Simulation summary

Calculations on hexagonal Ba₃Sn (space group P6₃/m) with r²SCAN yield an average volume of barium atoms by Bader partitioning of 39.0 Å3 and an average volume of tin atoms by Bader partitioning of 62.3 Å3.
Calculations on trigonal Rb₂CuIrCl₆ (space group P-3m1) with r2SCAN+rVV10 yield an average volume of rubidium atoms by Bader partitioning of 27.3 Å3, an average volume of copper atoms by Bader partitioning of 11.6 Å3, an average volume of iridium atoms by Bader partitioning of 14.6 Å3 and an average volume of chlorine atoms by Bader partitioning of 27.2 Å3.
Calculations on orthorhombic TiNiRuZn (space group Pmmm) with r²SCAN yield an average volume of titanium atoms by Bader partitioning of 9.1 Å3, an average volume of nickel atoms by Bader partitioning of 13.6 Å3, an average volume of ruthenium atoms by Bader partitioning of 17.6 Å3 and an average volume of zinc atoms by Bader partitioning of 11.8 Å3.
Calculations on Pd3Au2Zn (space group Cmmm) with r²SCAN yield an average volume of palladium atoms by Bader partitioning of 15.6 Å3, an average volume of gold atoms by Bader partitioning of 17.6 Å3 and an average volume of zinc atoms by Bader partitioning of 11.3 Å3.
Calculations on orthorhombic Y₅Mg₂Fe₂ (space group Cmce) with r²SCAN yield an average volume of yttrium atoms by Bader partitioning of 21.6 Å3, an average volume of magnesium atoms by Bader partitioning of 35.9 Å3 and an average volume of iron atoms by Bader partitioning of 29.1 Å3.
With r2SCAN+rVV10, we obtain for orthorhombic Y₃InSe (space group Pnma) an average volume of yttrium atoms by Bader partitioning of 20.4 Å3, an average volume of indium atoms by Bader partitioning of 44.4 Å3 and an average volume of selenium atoms by Bader partitioning of 30.6 Å3.
Calculations on TlHgCoCl5 (space group C2/c) with r2SCAN+U+rVV10 yield an average volume of thallium atoms by Bader partitioning of 30.8 Å3, an average volume of mercury atoms by Bader partitioning of 20.4 Å3, an average volume of cobalt atoms by Bader partitioning of 13.0 Å3 and an average volume of chlorine atoms by Bader partitioning of 30.5 Å3.
With r²SCAN, we obtain for tetragonal Lu₂OsPd (space group P4/mmm) an average volume of lutetium atoms by Bader partitioning of 13.8 Å3, an average volume of osmium atoms by Bader partitioning of 25.1 Å3 and an average volume of palladium atoms by Bader partitioning of 23.5 Å3.